formula & space group & case & method & remark & result \\
\hline
WGeSi & - & (110) film, about 9 Å thick, with Sn for the outermost Ge & rSCAN & - & density of states within about 0.2 eV of the Fermi energy 0.656 states/eV per atom \\
tetragonal Al$_{4}$Eu & I4/mmm & (100) surface plane, 4.3 Å thick & LDA & doubtful & density of states within about 0.2 eV of the Fermi energy 1.146 states/eV per atom; near-E$_{F}$ spin polarization 44.21 % \\
B32 CdLi & - & - & GGA-PBEsol & - & density of states within about 0.2 eV of the Fermi energy 0.324 states/eV per atom; average v$_{F}$ 10.41 10⁵ m/s \\
orthorhombic C$_{3}$MoSi$_{2}$ & Imm2 & - & GGA-PBEsol & - & density of states within about 0.2 eV of the Fermi energy 0.467 states/eV per atom \\
ε-Cu3Sn & Pmmn & (100) surface, 6.4 Å film & PBEsol+D3(BJ) & - & density of states within about 0.2 eV of the Fermi energy 0.363 states/eV per atom \\
trigonal AlCoCu & P3m1 & (11$\bar{2}$0) surface plane, 6.7 Å thick & GGA-PBE & doubtful & density of states within about 0.2 eV of the Fermi energy 0.781 states/eV per atom \\
cubic PY & Fm$\bar{3}$m & - & r²SCAN & - & density of states within about 0.2 eV of the Fermi energy 0.075 states/eV per atom \\
B20 GaPt & - & (110) surface plane, 6.9 Å thick & GGA-PBE & - & density of states within about 0.2 eV of the Fermi energy 0.309 states/eV per atom \\
LiCa2Mg & Fm-3m & (110) surface, 8.4 Å film & GGA-PBE & - & density of states within about 0.2 eV of the Fermi energy 0.988 states/eV per atom \\
tetragonal Ga$_{3}$Zr & I4/mmm & (100) surface plane, 7.8 Å thick & PBE+D2 & - & density of states within about 0.2 eV of the Fermi energy 0.680 states/eV per atom \\
tetragonal FeS & P4/nmm & 2D sheet, 1 monolayer & LDA & - & density of states within about 0.2 eV of the Fermi energy 0.519 states/eV per atom \\
MoN$_{2}$Ti & - & (10$\bar{1}$0)-cut slab, thickness ~7 Å, As replacing the outermost N atoms & GGA-PBE & - & density of states within about 0.2 eV of the Fermi energy 0.652 states/eV per atom \\